With r2SCAN, we obtain for AlCoO3 (R3c, No. 161) a static dielectric constant of 10.
Calculations on Al2OsTc (P4/mmm, No. 123) with r2SCAN yield a density of 10.30 g/cm³, an energy above competing phases of 23 meV/atom, a cohesive energy of 5.90 eV/atom and a states at Fermi level of 0.41 per eV per atom.
With r2SCAN, of the electrons alone, at long wavelengths, we obtain for HgRbF3 (P63/mmc, No. 194) a refractive index of 1.519 and a birefringence of 0.023.
With isotropic Eliashberg theory in r2SCAN, we obtain for Li4Si (I4/m) a superconducting temperature by isotropic Eliashberg theory of 0.0 K.
With r2SCAN+rVV10, we obtain for Rh2MgBaH4 (P4/mmm, No. 123) a density of 6.55 g/cm³, an energy above competing phases of 123 meV/atom, a cohesive energy of 3.55 eV/atom and a states at Fermi level of 0.22 per eV per atom.
With r2SCAN, we obtain for Na3N (sodium nitride) (R-3m, No. 166) a formation energy of 0.0 eV per atom.
With HSE06, we obtain for SnO (Pmn21) a calculated band gap of 2.1 eV. Experimentally, SnO (P4/nmm) has a band gap of 0.7 eV (indirect, approximate).
With r2SCAN, we obtain for PtZnO3 (R-3, No. 148) a density of 9.44 g/cm³, an energy above competing phases of 39 meV/atom and a cohesive energy of 4.15 eV/atom.
Calculations on TbNdO3 (P3m1, No. 156) (compare: mixture) with PBEsol against the same mixture yield an energy in PBEsol above the mixture of its competing phases of 27 meV per atom.
Calculations on In2PdTe3 (R-3m, No. 166) with isotropic Eliashberg theory in r2SCAN yield a superconducting temperature by isotropic Eliashberg theory in r2SCAN of 4.7 K.
Calculations on Ba2ZnMoO6 (Fm-3m) (temperature: 300, carriers: holes, doping: 19) with r2SCAN yield a share of polar phonons in the pure crystal's scattering of holes at 300 K of 89 %, a rate at which polar phonons scatter holes in the pure crystal at 300 K of 85.1 per ps, a holes' deformation potential of 2.2 eV, an electronic permittivity, as AMSET was given it of 4.9, a static permittivity, as AMSET was given it of 38.6 and a polar phonon's effective energy of 60 meV.
Calculations on BePd6 (I222, No. 23) with r2SCAN yield a density of 10.67 g/cm³, a cohesive energy of 4.17 eV/atom and a states at Fermi level of 1.258 per eV per atom.